Calculated properties

With OFR2, we obtain for orthorhombic Mo1 Nb1 Ti1 in Imma a density of states within about 0.2 eV of the Fermi level of 1.148 states/eV per atom.
Calculations on hexagonal C1 Mo2 Si1 in P6_3/mmc with HSE12 yield a lowest optical phonon at the zone centre (negative if imaginary) of 77.66 cm⁻¹.
Calculations on SrMgAg in I4/mmm with WC yield a calculated band gap of 0.0 eV.
Calculations on TaRh3 in P63/mmc with WC yield a density of states within about 0.2 eV of the Fermi level of 0.667 states/eV per atom.